{"formula": "monoclinic ZrO2", "case": "As-on-O substitution (AsO), charge 0, spin 1/2, on the O site with 3 Zr at a mean 2.09 Å, about C1 symmetry, nucleus: Zr with 6 O at 2.03 to 2.27 Å and 1 As at 2.83 Å, 2.83 Å from the atom with the most spin", "xc": "PBEsol on HSE06 geometries", "remark": "this charge is never the stable one; the isotropic part lacks core polarization", "⁹¹Zr dipolar hyperfine term T (A∥ = a_iso + 2T) [MHz]": -3.22}